Simulation summary

1. (YxGd1−x)2O3 (x = 0.25) (space group No. 206), random mixed crystal: DFT-r2SCAN average magnitude of the local Gd spin moment (atomic spheres) 6.85 μ_B
2. monoclinic C12H6Li2O4 (dilithium naphthalenedicarboxylate) (space group No. 14), F dopant on an O site (FO), site 4e at 0.1 0.67 0.57: r2SCAN+rVV10 with HSE06 band edges (remark: further charges may be stable) zero-phonon line (ZPL) for hole capture at q = 0 1.80 eV, Franck–Condon shift for hole capture at charge 0 0.40 eV, avg. phonon energy (h⁺ capture at q = 0) 135 meV, lower bound on the HR factor for hole capture at charge 0 3.0, ΔEb (classical, nonradiative hole capture, q = 0) 1.22 eV, emission maximum assuming radiative hole capture by a center of charge 0 1.40 eV